Simulation summary

We ran r2SCAN on a (110)-oriented surface of OsLaRa2O6 (Fm-3m) (thickness t = 6.1 Å) (remark: not the ground state) and found that its mean NN distance is 2.147 Å, its geometric slab thickness excluding atomic radii is 4.991 Å and its shortest interatomic distance is 1.856 Å.
We ran PET-OMat-S (machine-learned potential) on Fe5Ag3PtNi (Pmm2) and found that its B0 is 117 GPa.